{"formula": "GeLa3Zn2", "sg": "Cmmm, No. 65", "xc": "DFT (PBEsol)", "DOS within ~0.2 eV of EF [states/eV per atom]": 0.803, "VRH shear modulus G [GPa]": 18.67, "VRH Young's modulus [GPa]": 50.46, "Drude plasma energy ħω_p averaged over directions [eV]": 3.011, "orientation-averaged ρλ product [10⁻¹⁶ Ω m²]": 19.03, "Poisson's ratio (Hill)": 0.351}